Calculated properties

r2SCAN gives substitutional N on the Si site at the C core of the basal 30° Shockley partial dislocation in carborundum (SiC) (No. 186) (4H polytype, Burgers vector 1/3⟨1-100⟩, line along ⟨11-20⟩, glide plane (0001), core structure: glide set, with its core atoms paired along the line, one defect per 12.3 Å of line) a shortest interatomic distance from N in the bulk crystal (charge state +1) of 1.67 Å and a Löwdin charge of N in the bulk, charge state +1 of 0.05 e.